Computed values

PET-OMAD-S (machine-learned potential) run on Mg2CdO3 (space group C2/m), -0.75% biaxial strain in the (100) plane finished: E_strain = 1.024 meV atom⁻¹, half-trace of the in-plane stress tensor (compression negative) = -2.070 GPa
MACE-MPA-0 (machine-learned potential) run on PdPtSbBi (space group P3m1), +3.6% shear strain between [11-20] and [0001] finished: E_strain = 2.268 meV atom⁻¹, stress in shear = 0.900 GPa
r²SCAN run on wurtzite gallium mononitride, -0.75% biaxial strain in the (0001) plane finished: E_strain = 1.996 meV atom⁻¹, half-trace of the in-plane stress tensor (compression negative) = -3.523 GPa
Tersoff (force field) run on GeSi2 (space group C2/m), -1.5% biaxial strain in the (001) plane finished: E_strain = 6.190 meV atom⁻¹, half-trace of the in-plane stress tensor (compression negative) = -3.213 GPa
MACE-MPA-0 (machine-learned potential) run on NiFe (space group R-3m), -1% uniaxial strain along [0001] finished: E_strain = 1.101 meV atom⁻¹, uniaxial tensile stress (negative in compression) = -3.097 GPa
GFN1-xTB (tight binding) run on Ti4CN3 (space group Cmmm), -0.8% biaxial strain in the (010) plane finished: E_strain = 1.163 meV atom⁻¹, half-trace of the in-plane stress tensor (compression negative) = -3.305 GPa
PET-OMat-S (machine-learned potential) run on cotunnite-type calcium difluoride, -3% uniaxial strain along [010] finished: E_strain = 3.305 meV atom⁻¹, uniaxial tensile stress (negative in compression) = -2.748 GPa
MACE-MPA-0 (machine-learned potential) run on HfTi3Si4 (space group Pmmm), -2.25% uniaxial strain along [001] finished: E_strain = 2.899 meV atom⁻¹, uniaxial tensile stress (negative in compression) = -2.717 GPa